Simulation summary

Task: estimate the TASK result for an In vacancy near the interface of Al2O3 on cation-terminated In0.5Ga0.5As(001) (6.4 Å into the In0.5Ga0.5As from interface 2, the lower cation-terminated (001) face of In0.5Ga0.5As against Al2O3, at a site bonded to 4 As) (remark: one site in one model; the same calculation in HSE06 missed its lab check).
Answer: transition level above valence band of In0.5Ga0.5As (-2/-3) 0.70 eV

Q: What does HSE06 give for an interfacial As-vacancy–H complex in the coherently strained In0.5Ga0.5As/InP(001) heterostructure (within In0.5Ga0.5As, 0.8 Å from interface no. 1) (remark: one site in one model; its depth differs with its charge; this method missed its lab check)?
A: The transition level above valence band of In0.5Ga0.5As (+2/0) is 0.16 eV.